DFT results

We ran LAK on TiZrSrBaO$_{6}$ in Pmm2 (uniaxial strain ε = -0.8% along [001]) and found that its average electron effective mass is 0.74 m₀.
We ran r2SCAN on a sheet of TlGaS2 (remark: doubtful) and found that its electron affinity (EA) is 5.36 eV.
We ran PBE on TiW2B6 in R-3m and found that its average volume per atom is 8.7 Å3/atom.
We ran LDA on WGeSi in Cm and found that its density of states within about 0.2 eV of the Fermi energy is 0.152 states/eV per atom.
We ran r2SCAN on SnPbSbCl in R3m ((0001)-plane biaxial strain: +2%) and found that its average volume per atom is 31.5 Å3/atom.
When fluorite TiO$_{2}$ in Fm-3m is calculated with PET-OMat-S (machine-learned potential) (remark: without LO-TO splitting), the highest phonon wavenumber at q = 0 (without LO–TO splitting) is 549 cm⁻¹. In experiments on TiO2 (rutile, P42/mnm), the highest zone-centre phonon is 826 cm⁻¹ (B2g, highest Raman-active mode).
We ran PBEsol on HgCd$_{7}$S$_{8}$ in Cm and found that its average volume per atom is 24.9 Å3/atom.
We ran r2SCAN on Al$_{3}$Ga$_{2}$InN$_{6}$ in P31m and found that its shear modulus (VRH average) is 108.0 GPa, its Young's modulus E in the Hill approximation is 273.1 GPa, its elastic stiffness c11 is 349.0 GPa, its elastic stiffness c12 is 131.0 GPa and its elastic stiffness c13 is 100.9 GPa.
When 24R-SiC ((0001)-plane biaxial strain: +2.4%) is calculated with MACE-MPA-0 (machine-learned potential), the strain energy per atom is 20.99 meV atom⁻¹ and the mean in-plane stress σ$_{∥}$ (positive = tensile) is 12.73 GPa.
We ran SevenNet-0 (machine-learned potential) on a sheet of VYS$_{6}$ (+1.2% equibiaxial in-plane strain) and found that its strain energy per atom is 1.095 meV atom⁻¹ and its average in-plane stress (tensile positive) is 0.595 N/m.
When Nb$_{3}$TaS$_{8}$ in P2/m is calculated with r²SCAN+D3(BJ)-ATM (remark: doubtful: it includes the strain energy of another functional's geometry), the ΔH$_{f}$ is -1.15 eV per atom.
We ran PBE on AlGa$_{2}$BN$_{4}$ in Cm (remark: doubtful: it includes the strain energy of another functional's geometry) and found that its ΔH$_{f}$ is -0.23 eV per atom.
We ran r2SCAN on CuLaSrO$_{4}$ in Cmmm ((001)-plane biaxial strain: -0.8%) and found that its lattice parameter along the a axis is 5.376 Å, its b lattice parameter is 12.50 Å, its unit cell dimension c is 5.446 Å, its ρ$_{calc}$ is 6.428 g/cm³, its average nearest-neighbour interatomic distance is 2.103 Å and its smallest first-neighbour distance of lanthanum is 2.333 Å.
When GaIn$_{2}$Sb$_{3}$ in Imm2 is calculated with PBEsol, the ρ$_{calc}$ is 5.662 g/cm³, the average nearest-neighbour interatomic distance is 2.707 Å, the lattice parameter along the a axis is 4.507 Å, the b lattice parameter is 13.53 Å, the unit cell dimension c is 6.393 Å and the mean bond length between the Ga site and its 4 nearest neighbours is 2.667 Å.
When HfIn$_{2}$MgO$_{6}$ in P-3m1 (under uniaxial strain of +2.25% in the [11-20] direction, other dimensions fixed) is calculated with r2SCAN, the average nearest-neighbour interatomic distance is 2.094 Å, the smallest first-neighbour distance of magnesium is 2.231 Å and the longest Mg–X distance (X = first-shell neighbor) is 2.286 Å.
We ran RPBE+D3 on CsGeClI$_{2}$ in Pmmm and found that its average electron effective mass is 0.76 m₀.
We ran PBE on Zr$_{2}$FeCuO$_{6}$ in R3 and found that its lattice parameter along the a axis is 5.410 Å, its unit cell dimension c is 14.24 Å, its ρ$_{calc}$ is 5.491 g/cm³ and its average nearest-neighbour interatomic distance is 2.041 Å.
When Ta$_{2}$ScLuO$_{8}$ in P2 ((001)-plane biaxial strain: -2.25%) is calculated with PBE (remark: doubtful), the harmonic average of the effective mass of holes over crystal directions is 2.589 m₀.
When AgBSi in P63/mmc (at 5 GPa) is calculated with optB86b-vdW, the average volume per atom is 13.5 Å3/atom.
We ran PBEsol on Zn$_{4}$S$_{3}$Se in P3m1 and found that its lattice parameter along the a axis is 3.835 Å, its unit cell dimension c is 12.57 Å, its ρ$_{calc}$ is 4.530 g/cm³, its average nearest-neighbour interatomic distance is 2.334 Å, its smallest first-neighbour distance of sulfur is 2.316 Å and its longest S–X distance (X = first-shell neighbor) is 2.338 Å.
We ran PBEsol on Mo$_{2}$HfN$_{3}$ in P6$_{3}$/mmc and found that its density of states within about 0.4 eV of the Fermi energy is 0.349 states/eV per atom.
We ran r2SCAN on Ni$_{3}$PtGe$_{2}$Si$_{2}$ in P4mm (remark: doubtful: it includes the strain energy of another functional's geometry) and found that its ΔH$_{f}$ is -0.30 eV per atom.
When SnCdS2 in P-6m2 (on the lattice of SnHgS2) is calculated with HSE06, the calculated band gap is 0.97 eV.
We ran LDA on NiPS$_{3}$ in C2/m (+4.5% shear deformation between [100] and [010]) and found that its magnetic moment is 0.00 μB per atom.